First-principles data

Crystal	Symmetry	Theory	Result
K<sub>3</sub>Ce<sub>3</sub>PuO<sub>8</sub>	R-3m	r2SCAN+U	magnitude of the spin contribution to the cerium magnetic moment in the presence of SOC 0.92 μB; magnitude of the spin contribution to the plutonium magnetic moment in the presence of SOC 3.43 μB
CaLaRh<sub>2</sub>In<sub>4</sub>	Amm2	r2SCAN meta-GGA	CIELAB lightness L* 74; CIELAB a* (+ red, − green) 4; color parameter b* -1; C* (CIELAB color) 4
NiNpCl6	P-31m	r2SCAN+U+rVV10	ΔE to next VB (same spin) 0.01 eV
AgZn2InTe4	I-42m	r2SCAN+rVV10 shifted to the HSE06 gap	RI at 589 nm (polarization ⊥ c) 3.29; n<sub>c</sub>(589 nm) 3.32
LaSbTe	Pnma	r2SCAN+rVV10	absorptance averaged over the solar spectrum in the opaque limit 54 %; luminous transmittance of a 10 nm thick film 49 %; spectral width of the hyperbolic regime 0.00 eV; absorptive part ε<sub>2</sub> of the interband dielectric function averaged from 800 to 2500 nm 28
Sr<sub>2</sub>Rh<sub>5</sub>Ge<sub>4</sub>	Fmmm	r2SCAN meta-GGA	partial DOS of Sr 4d states at E<sub>F</sub> per eV and Sr atom 0.31; partial DOS of Rh 4d states at E<sub>F</sub> per eV and Rh atom 0.50; partial DOS of Ge 4s states at E<sub>F</sub> per eV and Ge atom 0.060; partial DOS of Ge 4p states at E<sub>F</sub> per eV and Ge atom 0.39
CaAuGa	Pnma	r2SCAN meta-GGA	CIELAB lightness L* 78; CIELAB a* (+ red, − green) -2; color parameter b* -4; C* (CIELAB color) 5
Co<sub>4</sub>Ni<sub>4</sub>Ir	C2/m	r2SCAN meta-GGA	μ_0M_s 1.29 T; spin polarisation P(E<sub>F</sub>) -69 %
CaScNi<sub>2</sub>Si<sub>4</sub>	Amm2	r2SCAN meta-GGA	abs. cross section per particle volume (small sphere in water, 400–700 nm) 15 μm²/μm³; abs. cross section per particle volume (small sphere in water, 700–1350 nm) 9.3 μm²/μm³
La2MgPt4Sn3	P-4m2	r2SCAN meta-GGA	reflectivity at 450 nm 35 %; reflectivity at 550 nm 50 %; reflectivity at 633 nm 50 %; reflectivity at 650 nm 51 %
SrMgCu2Ga2	P-3m1	r2SCAN meta-GGA	shear modulus G 40.2 GPa; Young's modulus E 99.5 GPa; Poisson ratio (ν) 0.24; density 5.37 g cm⁻³; B 62.6 GPa; universal elastic anisotropy (A<sub>U</sub>) 0.65
ErNi10Si2	P4/nmm	r2SCAN meta-GGA	DOS at E<sub>F</sub> 0.76 per eV per atom